First-principles data

ScInCO (space group R-3m, No. 166) | HSE06 | conduction-band effective mass: 0.33 m0
Li2SnGeS4 (space group Cm, No. 8) | PBEsol | conduction-band effective mass: 0.39 m0
MgAgCl3 (space group R-3, No. 148) | r2SCAN | conduction-band effective mass: 0.36 m0
Li2HgSiTe4 (space group I-42m, No. 121) | HSE06 | conduction-band effective mass: 0.16 m0
GaB4As5 (space group Cm, No. 8) | r²SCAN+D4+SOC | conduction-band effective mass: 0.29 m0
KAuTe2 (space group P4/mbm) | r2SCAN | conduction-band effective mass: 0.59 m0
RbGaO2 (space group I-42d, No. 122) | r2SCAN | conduction-band effective mass: 0.37 m0
Ca3Se2Te (space group P-3m1, No. 164) | HSE06 | conduction-band effective mass: 0.36 m0
Zn2Cd2SSeTe2 (space group Fmm2) | r2SCAN | conduction-band effective mass: 0.12 m0
ZnIn2PbCl6 (space group R3) | TASK | conduction-band effective mass: 0.47 m0
Sr2ThS4 (space group Cmmm, No. 65) | MGGAC | conduction-band effective mass: 0.71 m0
ordered Cs0.5Rb0.5H (space group R3m, No. 160) | PBEsol+D4 | conduction-band effective mass: 0.42 m0